Simulation summary

| formula | space group | functional | remark | mixing energy relative to SnSe and CaSe in the Fm-3m structure [meV atom⁻¹] |
|---|---|---|---|---|
| CaSnSe2 | P4/mmm | r²SCAN | doubtful | -2.732 |